First-principles data

DFT (r2SCAN) gives cubic Ru1 Ta1 V2 in F-43m a density of electronic states g(E) within roughly 0.2 eV on either side of the Fermi level of 0.641 states/eV per atom and an avg. Fermi velocity v_F of 4.430 10⁵ m/s. TM gives Ag in Fm-3m a density of electronic states g(E) within roughly 0.2 eV on either side of the Fermi level of 0.271 states/eV per atom and an avg. Fermi velocity v_F of 13.90 10⁵ m/s. DFT (PBEsol) predicts that a (11-20)-oriented hexagonal Au1 C2 Ti4 Zn1 surface in P-6m2 (film thickness 6.1 Å) has a density of electronic states g(E) within roughly 0.2 eV on either side of the Fermi level of 0.744 states/eV per atom. rev-vdW-DF2 gives the (110) surface of Hf3SiC in Cmcm (13.0 Å film) a density of electronic states g(E) within roughly 0.2 eV on either side of the Fermi level of 0.561 states/eV per atom. DFT (PBEsol) gives the (001) surface of NaReF6 in Fm-3m (8.4 Å film) a density of electronic states g(E) within roughly 0.2 eV on either side of the Fermi level of 0.949 states/eV per atom, a spin polarization around the Fermi energy of 100 % and a largest on-site spin moment of 1.036 Bohr magnetons. DFT (PBEsol) gives the (10-10) surface of PtNi2Al3 in P-3m1 (7.2 Å film) (remark: doubtful) a density of electronic states g(E) within roughly 0.2 eV on either side of the Fermi level of 0.468 states/eV per atom. MS-B86bl predicts that a (100)-oriented tetragonal Ca1 Ni1 Rh1 Si2 surface in I-4m2 (film thickness 7.9 Å) has a density of electronic states g(E) within roughly 0.2 eV on either side of the Fermi level of 0.646 states/eV per atom. r2SCAN+rVV10 predicts that a (110)-oriented tetragonal Al1 Fe2 surface in I41/amd (film thickness 6.3 Å) has a density of electronic states g(E) within roughly 0.2 eV on either side of the Fermi level of 0.565 states/eV per atom, a spin polarization around the Fermi energy of -33.22 % and a largest on-site spin moment of 2.966 Bohr magnetons. hybrid DFT (HSE06) gives orthorhombic Co3 Si1 in Pmmn a density of electronic states g(E) within roughly 0.2 eV on either side of the Fermi level of 0.205 states/eV per atom, a spin polarization around the Fermi energy of 17.82 % and a largest on-site spin moment of 1.805 Bohr magnetons. hybrid DFT (HSE06) gives a (10-11) film of La3Y2 (about 9 Å thick ({733} on the underlying cubic axes), with Lu for the outermost Y) a density of electronic states g(E) within roughly 0.2 eV on either side of the Fermi level of 1.157 states/eV per atom. DFT (r2SCAN) gives a (10-10)-oriented hexagonal Al1 Ta1 Ti1 surface in P63/mmc (film thickness 3.9 Å) a density of electronic states g(E) within roughly 0.2 eV on either side of the Fermi level of 1.049 states/eV per atom. HISS predicts that a (100)-oriented tetragonal C1 Ga1 Ti3 surface in P4/mbm (film thickness 8.7 Å) has a density of electronic states g(E) within roughly 0.2 eV on either side of the Fermi level of 0.429 states/eV per atom. DFT (r2SCAN) gives a (100) thin film of Ge1 Sb1 Ta1 (thickness ≈ 7 Å, indices referred to the ordered cell) a density of electronic states g(E) within roughly 0.2 eV on either side of the Fermi level of 0.726 states/eV per atom. DFT (r2SCAN) predicts that CuZn2Al in Pmmn has a density of electronic states g(E) within roughly 0.2 eV on either side of the Fermi level of 0.191 states/eV per atom. hybrid DFT (HSE06) gives the (100) surface of Fe3Ni2 in Pmna (8.0 Å film) (remark: doubtful: the cells may be in different spin or electronic states, so their differences needn't come from the stated change) a density of electronic states g(E) within roughly 0.2 eV on either side of the Fermi level of 0.426 states/eV per atom, a spin polarization around the Fermi energy of -43.65 % and a largest on-site spin moment of 3.242 Bohr magnetons. WC predicts that a (11-20)-oriented rhombohedral Ba1 Cu1 Ga1 Pd1 surface in R3m (film thickness 8.7 Å) has a density of electronic states g(E) within roughly 0.2 eV on either side of the Fermi level of 0.656 states/eV per atom. r2SCAN+D3(BJ) gives the (100) surface of NbAu in Cmme (7.2 Å film) a density of electronic states g(E) within roughly 0.2 eV on either side of the Fermi level of 0.610 states/eV per atom. vdW-DF2 predicts that the (10-10) surface of Y2RhGa3 in P63/mmc (9.4 Å film) has a density of electronic states g(E) within roughly 0.2 eV on either side of the Fermi level of 0.583 states/eV per atom. hybrid DFT (HSE06) predicts that tetragonal Ni8 Pt1 in I4/mmm has a density of electronic states g(E) within roughly 0.2 eV on either side of the Fermi level of 0.332 states/eV per atom, a spin polarization around the Fermi energy of -35.19 % and a largest on-site spin moment of 1.080 Bohr magnetons. vdW-DF2 gives a (001)-oriented monoclinic C1 N2 Zr8 surface in C2/m (film thickness 9.7 Å) a density of electronic states g(E) within roughly 0.2 eV on either side of the Fermi level of 1.106 states/eV per atom. DFT (r2SCAN) predicts that a (001)-oriented tetragonal Ag1 Al8 surface in I4/mmm (film thickness 8.0 Å) has a density of electronic states g(E) within roughly 0.2 eV on either side of the Fermi level of 0.447 states/eV per atom. DFT (PBEsol) predicts that a (100)-oriented tetragonal Ca1 Cu2 P2 surface in P4/nmm (film thickness 7.9 Å) has a density of electronic states g(E) within roughly 0.2 eV on either side of the Fermi level of 0.453 states/eV per atom. hybrid DFT (HSE06) predicts that a (100)-oriented tetragonal Au1 Pd1 Pt1 Ti1 surface in I-4m2 (film thickness 7.9 Å) has a density of electronic states g(E) within roughly 0.2 eV on either side of the Fermi level of 0.636 states/eV per atom. MS0 gives trigonal Cu2 Li1 P2 Yb1 in P-3m1 a density of electronic states g(E) within roughly 0.2 eV on either side of the Fermi level of 0.057 states/eV per atom. HISS gives a (101)-oriented tetragonal Fe2 Ge1 surface in I4/mmm (film thickness 11.3 Å) a density of electronic states g(E) within roughly 0.2 eV on either side of the Fermi level of 0.237 states/eV per atom, a spin polarization around the Fermi energy of -15.50 % and a largest on-site spin moment of 3.152 Bohr magnetons. DFT (PBEsol) predicts that a (010)-oriented orthorhombic Cu1 Ge2 Mg2 Ni1 surface in Ibam (film thickness 12.3 Å) has a density of electronic states g(E) within roughly 0.2 eV on either side of the Fermi level of 0.541 states/eV per atom. DFT (PBEsol) gives a (100)-oriented tetragonal Fe4 Pd5 surface in I4/mmm (film thickness 8.0 Å) a density of electronic states g(E) within roughly 0.2 eV on either side of the Fermi level of 0.983 states/eV per atom, a spin polarization around the Fermi energy of -63.18 % and a largest on-site spin moment of 2.971 Bohr magnetons. hybrid DFT (HSE06) gives a (100)-oriented tetragonal In1 La2 Rh2 surface in P4/mbm (film thickness 7.6 Å) a density of electronic states g(E) within roughly 0.2 eV on either side of the Fermi level of 0.350 states/eV per atom. DFT (r2SCAN) gives a (101)-oriented tetragonal Al3 Ni2 Ru1 surface in P4/mmm (film thickness 8.4 Å) a density of electronic states g(E) within roughly 0.2 eV on either side of the Fermi level of 0.513 states/eV per atom. DFT (LDA) gives tetragonal Ca6 Ga1 Zn1 in I4/mmm a density of electronic states g(E) within roughly 0.2 eV on either side of the Fermi level of 0.788 states/eV per atom. DFT (PBEsol) gives orthorhombic B2 Ni5 Zr1 in Immm a density of electronic states g(E) within roughly 0.2 eV on either side of the Fermi level of 0.428 states/eV per atom. vdW-DF3-opt2 predicts that a (010)-oriented orthorhombic Al2 Mo1 Ti1 surface in Imm2 (film thickness 12.6 Å) has a density of electronic states g(E) within roughly 0.2 eV on either side of the Fermi level of 0.695 states/eV per atom.